Crystal	Space group	Theory	Remark	Energy of mixing from Sb3GaSe4Te2 and Sb3GaS4Te2 in the Cm structure [meV/atom]
GaS₃Sb₃SeTe₂	Cm, #8	rev-vdW-DF2	-	11.49
GaSSb₃Se₃Te₂	Cm, #8	SevenNet-0 (machine-learned potential)	doubtful: it includes the strain energy of another functional's geometry	4.771